{"formula": "orthorhombic Rh5WZr6", "sg": "Immm", "xc": "r²SCAN", "bare intraband plasma frequency ħω_p [eV]": 4.14, "lowest of the three principal unscreened plasma energies [eV]": 3.72, "first (lowest) plasmon energy [eV]": 11.70, "−ε′/ε″ (633 nm)": 0.09, "opaque-surface solar absorptance α_sol [%]": 40, "daylight transmission at 10 nm thickness [%]": 24}
{"formula": "monoclinic In2Mg", "sg": "C2/m", "xc": "r²SCAN", "bare intraband plasma frequency ħω_p [eV]": 8.37, "lowest of the three principal unscreened plasma energies [eV]": 7.50, "first (lowest) plasmon energy [eV]": 11.25, "−ε′/ε″ (633 nm)": 2.7, "opaque-surface solar absorptance α_sol [%]": 10, "daylight transmission at 10 nm thickness [%]": 16}
{"formula": "cubic MnPtSb", "sg": "F-43m", "xc": "r²SCAN", "bare intraband plasma frequency ħω_p [eV]": 5.29, "first (lowest) plasmon energy [eV]": 1.62, "width of the transparent region above the plasmon frequency [eV]": 0.00, "opaque-surface solar absorptance α_sol [%]": 50, "daylight transmission at 10 nm thickness [%]": 46, "⟨ε2^inter⟩ (800–2500 nm)": 12}
{"formula": "monoclinic Ni8SbSi2", "sg": "C2/m", "xc": "r²SCAN", "bare intraband plasma frequency ħω_p [eV]": 3.51, "lowest of the three principal unscreened plasma energies [eV]": 2.79, "first (lowest) plasmon energy [eV]": 18.60, "−ε′/ε″ (633 nm)": 0.09, "opaque-surface solar absorptance α_sol [%]": 42, "daylight transmission at 10 nm thickness [%]": 27}
{"formula": "hexagonal C2Hf4InSe", "sg": "P-6m2", "xc": "r²SCAN", "bare intraband plasma frequency ħω_p [eV]": 3.22, "lowest of the three principal unscreened plasma energies [eV]": 2.00, "first (lowest) plasmon energy [eV]": 19.24, "opaque-surface solar absorptance α_sol [%]": 48, "daylight transmission at 10 nm thickness [%]": 29, "bandwidth of hyperbolic dispersion [eV]": 0.00}
{"formula": "hexagonal Ir2Mg4SiSn", "sg": "P-6m2", "xc": "r²SCAN", "bare intraband plasma frequency ħω_p [eV]": 5.00, "lowest of the three principal unscreened plasma energies [eV]": 1.59, "first (lowest) plasmon energy [eV]": 15.57, "opaque-surface solar absorptance α_sol [%]": 48, "daylight transmission at 10 nm thickness [%]": 35, "bandwidth of hyperbolic dispersion [eV]": 0.29}
{"formula": "orthorhombic PdRh5Ta6", "sg": "Immm", "xc": "r²SCAN", "bare intraband plasma frequency ħω_p [eV]": 6.38, "lowest of the three principal unscreened plasma energies [eV]": 6.20, "first (lowest) plasmon energy [eV]": 23.09, "opaque-surface solar absorptance α_sol [%]": 35, "daylight transmission at 10 nm thickness [%]": 15, "bandwidth of hyperbolic dispersion [eV]": 0.00}
{"formula": "orthorhombic SnSr", "sg": "Cmcm", "xc": "r²SCAN", "bare intraband plasma frequency ħω_p [eV]": 2.07, "lowest of the three principal unscreened plasma energies [eV]": 1.60, "first (lowest) plasmon energy [eV]": 11.15, "opaque-surface solar absorptance α_sol [%]": 58, "daylight transmission at 10 nm thickness [%]": 26, "bandwidth of hyperbolic dispersion [eV]": 0.06}
{"formula": "β-NiZn", "sg": "Pm-3m", "xc": "r²SCAN", "bare intraband plasma frequency ħω_p [eV]": 6.43, "first (lowest) plasmon energy [eV]": 14.08, "−ε′/ε″ (633 nm)": 0.49, "opaque-surface solar absorptance α_sol [%]": 37, "daylight transmission at 10 nm thickness [%]": 35, "⟨ε2^inter⟩ (800–2500 nm)": 19}
{"formula": "cubic Co2TiZr", "sg": "Fm-3m", "xc": "r²SCAN", "bare intraband plasma frequency ħω_p [eV]": 4.60, "first (lowest) plasmon energy [eV]": 15.31, "opaque-surface solar absorptance α_sol [%]": 48, "daylight transmission at 10 nm thickness [%]": 23, "⟨ε2^inter⟩ (800–2500 nm)": 17}
{"formula": "tetragonal FeIr2Ti", "sg": "P4/mmm", "xc": "r²SCAN", "bare intraband plasma frequency ħω_p [eV]": 4.12, "lowest of the three principal unscreened plasma energies [eV]": 3.57, "first (lowest) plasmon energy [eV]": 12.16, "opaque-surface solar absorptance α_sol [%]": 40, "daylight transmission at 10 nm thickness [%]": 12, "bandwidth of hyperbolic dispersion [eV]": 0.00}
{"formula": "orthorhombic H8La2Yb", "sg": "Immm", "xc": "r²SCAN", "bare intraband plasma frequency ħω_p [eV]": 1.08, "lowest of the three principal unscreened plasma energies [eV]": 0.96, "first (lowest) plasmon energy [eV]": 14.49, "opaque-surface solar absorptance α_sol [%]": 78, "daylight transmission at 10 nm thickness [%]": 79, "bandwidth of hyperbolic dispersion [eV]": 0.00}
{"formula": "cubic InIr4Y", "sg": "F-43m", "xc": "r²SCAN", "bare intraband plasma frequency ħω_p [eV]": 3.41, "first (lowest) plasmon energy [eV]": 14.78, "−ε′/ε″ (633 nm)": 0.18, "opaque-surface solar absorptance α_sol [%]": 35, "daylight transmission at 10 nm thickness [%]": 14, "⟨ε2^inter⟩ (800–2500 nm)": 57}
{"formula": "MgTiRhZn", "sg": "P4mm", "xc": "r²SCAN", "bare intraband plasma frequency ħω_p [eV]": 3.51, "lowest of the three principal unscreened plasma energies [eV]": 3.08, "first (lowest) plasmon energy [eV]": 11.68, "opaque-surface solar absorptance α_sol [%]": 46, "daylight transmission at 10 nm thickness [%]": 21, "bandwidth of hyperbolic dispersion [eV]": 0.00}
{"formula": "tetragonal B2La3N3Pd2", "sg": "I4/mmm", "xc": "r²SCAN", "bare intraband plasma frequency ħω_p [eV]": 4.03, "lowest of the three principal unscreened plasma energies [eV]": 3.14, "first (lowest) plasmon energy [eV]": 11.30, "opaque-surface solar absorptance α_sol [%]": 55, "daylight transmission at 10 nm thickness [%]": 63, "bandwidth of hyperbolic dispersion [eV]": 0.00}
{"formula": "Ag9In4", "sg": "P-43m", "xc": "r²SCAN", "bare intraband plasma frequency ħω_p [eV]": 4.56, "−ε′/ε″ (633 nm)": 1.3, "opaque-surface solar absorptance α_sol [%]": 22, "daylight transmission at 10 nm thickness [%]": 21, "⟨ε2^inter⟩ (800–2500 nm)": 75}